Simulation summary

Task: estimate the r2SCAN+rVV10 result for InNi3Sn2 [Cmmm].
Answer: D(E) averaged from about 0.4 eV below to about 0.4 eV above E_F 0.391 states/eV per atom

Task: estimate the PET-OMAD-S (machine-learned potential) result for TaSi [P213].
Answer: shear modulus (VRH average) 89.31 GPa, modulus of elasticity (Hill average) 231.2 GPa, elastic modulus C11 356.1 GPa, elastic modulus C12 103.1 GPa, elastic modulus C44 70.55 GPa and ν_VRH 0.294

Q: What does DFT-PBEsol give for Li4S5SeSi2 [P1]?
A: The polycrystalline transverse sound velocity is 2.597 km/s and the θ_D from elastic constants is 320.1 K.

Q: What does DFT-PBEsol give for chalcopyrite CdGeP2?
A: The incompressibility is 73 GPa.

Q: What does DFT-HSE06 give for Co3Cr2MoTa6 [Immm]?
A: The mean atomic volume is 15.0 Å³/atom.

Task: estimate the DFT-HSE06 result for CdMg2O4Zn [P-4m2] (P = 6 GPa).
Answer: computed bandgap 3.02 eV

Q: What does HSE06+D3 give for β-GaS [P63/mmc] (+3.38% shear strain between [1-100] and [11-20])?
A: The computed E_g (direct) is 2.796 eV, the strain energy per atom is 3.484 meV/atom and the σ_shear is 1.506 GPa.
Measurements on unstrained GaS (hexagonal, P63/mmc) find a smallest direct gap of 3.05 eV.

Task: estimate the B3PW91 result for YAlO3 [R-3c] (+2.4% biaxial strain in the (0001) plane, other dimensions held).
Answer: computed E_g (direct) 6.818 eV